DFT results

amorphous InGaZnO$_4$, Ga atom (bonded to 4 O; 3.50 Å from the defect) at interstitial H (charge -1; as a hydroxyl; nearest metals Zn at 2.3 Å, Zn at 2.5 Å, Ga at 2.6 Å, Zn at 2.6 Å and Ga at 2.7 Å) by LAK on r2SCAN geometries (remark: such values missed their lab check; a learned potential made the glass; metals trap two of the electrons, and in HSE06 such forms are almost never as stable as charge +1) => ⁷¹Ga NMR quadrupolar coupling parameter C_Q -19.0 MHz